How well do first-principles methods describe Ba6Ga5N (R-3c)?

Lattice constant c. Calculations give 41.95 Å with r2SCAN. Measurements give 41.965 Å (trigonal).

Density. Calculations give 5.21 g/cm³ with r2SCAN. In the lab it is 5.21 g/cm³ (trigonal, calculated from X-ray cell).

Lattice constant a. Calculations give 7.901 Å with r2SCAN. Experiment gives 7.905 Å (trigonal).